Simulation summary

| Crystal | Symmetry | Case | Method | Result |
|---|---|---|---|---|
| MgZn3Sb3 | R-3 | - | r²SCAN | stiffness matrix element C11 69.6 GPa; stiffness matrix element C12 38.4 GPa; stiffness matrix element C13 25.6 GPa; stiffness matrix element C33 59.5 GPa; stiffness matrix element C44 16.0 GPa; stiffness matrix element C14 0.0 GPa |
| BaIr2Ge2 | I4/mmm | - | r²SCAN | magnitude of e²qQ/h at the Ge site 15.8 MHz; highest pure quadrupole resonance frequency of germanium 2.63 MHz |
| RbLiCrCl6 | C2 | - | HSE | largest absolute integrated magnetization in any Cr atomic sphere 2.07 μ_B |
| LiTlO2 | I4_1/amd | - | r²SCAN with spin–orbit coupling | spin splitting ΔEVB 0.00 meV; coefficient α of the SOC-induced valence-band spin splitting 0.00 eV Å; spin splitting ΔCB 0.00 meV; conduction-band spin-splitting coefficient α 0.00 eV Å |
| Sc6CuZn3 | P2_1/m | - | r²SCAN | atomic volume 19.4 A^3/atom |
| Sr2Pt4In3Bi | P-4m2 | - | r²SCAN | ε2 at 3 eV excluding the intraband (Drude) term 6.4; ε2 at 5 eV excluding the intraband (Drude) term 6.8 |
| Na2HgOCl2 | Cmcm | - | r²SCAN+rVV10 | conduction-band effective mass 0.72 m_e |
| Na3OsN2 | P2_1/c | Os-189 Mossbauer data | r²SCAN | Os Mössbauer isomer shift with respect to the ¹⁸⁹Ir source -2.43 mm/s |
| La8Co3Pt | P1 | - | r²SCAN | atomic volume 28.5 A^3/atom |
| Sr3Ac2UP6 | C2/m | - | r²SCAN+rVV10 | electron m* at 3° relative to [10−1] 13 m_e; electron effective mass along the b axis 14 m_e; electron m* at 4° relative to [101] 16 m_e |
| RbCu2Sc3Te6 | C2/m | - | r²SCAN+rVV10 | energy above the hull (EAH) 0.0 meV/atom; cohesion energy 4.19 eV/atom; density 5.38 g/cm3; SOC-corrected formation energy -1.118 eV/atom |
| KPbCo2Br8 | R-3 | - | HSE | calculated Eg 0.17 eV |